Simulation summary

* Mo2Pd3Pt4 (#12): DFT-r2SCAN mean atomic volume 15.0 Å³ per atom
* SrPbMnBr6 (#163): r2SCAN+U+rVV10 mean atomic volume 32.9 Å³ per atom